The reaction O-TaCl4* + BEt3 → O-TaEtCl3* + BEt2Cl (ligand swap with a co-reactant; following O-H* + TaCl5 → O-TaCl4* + HCl; the grafted Ta is bonded to one O and one OH of the surface) on hydroxylated α-cristobalite SiO2(101) with 4.9 single silanols per nm² (surface cell area 1.63 nm²) was studied in HSE06-D3(BJ)//r2SCAN+rVV10 (remark: not checked against measurements), where its energy of adsorption before reaction, with negative values for bound states equals -0.61 eV, its reaction energy ΔE, separated reactants → separated products equals 0.42 eV, its reaction energy from separated reactants to separated products, best site found equals 0.30 eV, its reaction energy ΔE, separated reactants → adsorbed products (before desorption) equals -0.08 eV and its desorption energy of the gas-phase product equals 0.50 eV. AuCu3-type ScPd3 was studied in PBEsol + Boltzmann transport (remark: the same calculation in r2SCAN missed its lab check), where its resistivity due to electron-phonon scattering at 295 K equals 11.4 μΩ-cm, its resistivity due to electron-phonon scattering at 373 K equals 14.7 μΩ-cm and its resistivity due to electron-phonon scattering at 673 K equals 25.9 μΩ-cm. An In atom (bonded to 5 O; to 6 O without the defect; 2.82 Å from the defect) at interstitial H (charge -1; as a hydroxyl; nearest metals In at 2.6 Å, In at 2.6 Å, Zn at 2.7 Å, In at 2.8 Å and In at 2.8 Å) in amorphous mixed oxide of indium, gallium and zinc in the atomic proportions 4:1:1 was studied in r²SCAN (remark: not checked against measurements; a learned potential made the glass; metals trap two of the electrons, and in HSE06 such forms are almost never as stable as charge +1; without the cell's charged background, about 0.2 eV higher per unit of positive charge; with the core hole its sign may differ), where its initial-state contribution to the In 1s binding energy shift from the average over In atoms in the defect-free film equals 0.47 eV and its In 1s binding energy shift in the initial-state approximation, relative to the same atom without the defect equals 0.62 eV. The reaction C (adatom) + Si (top layer) → C (top layer) + Si (adatom) (an adatom's exchange into the top layer) on clean (2×1)-reconstructed Si0.5Ge0.5(001) under −2.0% epitaxial strain, matched to Si (surface cell area 2.36 nm²) was studied in r2SCAN+rVV10 (remark: one random arrangement of the alloy), where its ZPE correction to E_a equals -0.03 eV and its ZPE(final state) − ZPE(initial state) equals -0.02 eV. the gas-phase dissociative electron attachment e⁻ + Mo(EtCp)(CO)2(NO) → Mo(EtCp)(CO)2 + NO⁻ was studied in r2SCAN-D4//ωB97X-D3(BJ) (remark: not checked against measurements), where its thermochemical threshold at 0 K equals 3.48 eV. gaseous GaH3(NH3) (name: amminetrihydridogallium) was studied in B2GP-PLYP-D3(BJ)//ωB97X-D3(BJ) (remark: not checked against measurements), where its first vertical ionization energy equals 9.95 eV and its adiabatic ionisation energy (cation relaxes to weakly associated fragments) equals 8.55 eV. the reaction CCCC* → 2 C2* on Al/Co-terminated CoAl(110) was studied in optB88-vdW//rev-vdW-DF2 (remark: not checked against measurements; the program warned about an electronic state), where its surface reaction energy ΔE, each adsorbate in its own cell equals 0.23 eV. a single carbon adatom on a bare MgO(100) surface was studied in transition-state theory on rev-vdW-DF2 with r2SCAN+rVV10's prefactor (remark: the same calculation in r2SCAN+rVV10 missed its lab check on barriers; assumes that the spin changes freely along the path), where its adatom hop rate per path along the easy diffusion direction at 25 °C equals 8.3e-08 s⁻¹, its adatom hop rate per path along the easy diffusion direction at 100 °C equals 0.00069 s⁻¹, its adatom hop rate per path along the easy diffusion direction at 250 °C equals 20 s⁻¹ and its adatom hop rate per path along the easy diffusion direction at 400 °C equals 6000 s⁻¹.